Compound & Symmetry & Theory & Result \\
\hline
Ge(oP32) & - & r2SCAN shifted to the HSE06 gap & calculated onset above band gap 0.60 eV; onset of direct absorption at 10 per μm 1.92 eV; direct absorption at 589 nm 18 per μm; efficiency of an ideal solar cell 0.5 μm thick by direct absorption 16.9 % \\
dashkovaite (C$_{2}$H$_{6}$MgO$_{6}$) & - & r2SCAN+rVV10 & electron effective mass 4.60 m_e \\
monoclinic InRhF$_{6}$ & C2/m, no. 12 & hybrid DFT (HSE06) & calculated least direct gap 4.06 eV; calculated band gap with spin-orbit coupling 3.98 eV \\
tetragonal Ba$_{2}$SrTe$_{2}$ & P4/mbm, no. 127 & r2SCAN+rVV10 & volume 40 Å³/atom \\
AmP2O7 & Pca21 & DFT (r2SCAN) & magnetisation 0.37 T \\
monoclinic C$_{4}$H$_{5}$N$_{5}$O$_{2}$ & P2$_{1}$/c, no. 14 & r2SCAN+rVV10 shifted to the HSE06 gap & refractive index at 589 nm (at 19° from a) 1.53; refractive index at 589 nm (along b) 1.81; refractive index at 589 nm (at 11° from c) 1.93 \\
monoclinic Tl$_{2}$In$_{2}$CrCl$_{6}$ & C2/m, no. 12 & r2SCAN+U+rVV10 & nearest neighbours (Cr–Cl) 2.41 Å; nearest neighbours (In–Cl) 2.94 Å; nearest neighbours (Tl–Cl) 3.08 Å \\
trigonal BiPdTeO$_{6}$ & P$\bar{3}$1c, no. 163 & DFT (r2SCAN) & magnetic moment 0.0 μB/atom \\